Simulation summary

rhombohedral MnNiTl₂O₆ in R3, transition: Curie; r²SCAN+U fit to orders, Monte Carlo; Curie temperature T_C by total-energy mapping: 144 K
rhombohedral CrMnCsBr₆ in R3, transition: Curie; r²SCAN+U+rVV10 fit to orders, Monte Carlo; Curie temperature T_C by total-energy mapping: 231 K
double perovskite In₂MnNiO₆, transition: Curie; r²SCAN+U fit to orders, Monte Carlo; Curie temperature T_C by total-energy mapping: 87 K